Ba2P (R-3m, rhombohedral) | DFT (LDA) | density of states within about 0.2 eV of the Fermi energy: 0.668 states/eV per atom | average electron speed at the Fermi level: 2.885 10⁵ m/s | VRH shear modulus G: 4.68 GPa | E_VRH: 13.09 GPa | single-crystal elastic constant C11: 35.34 GPa | single-crystal elastic constant C12: 17.95 GPa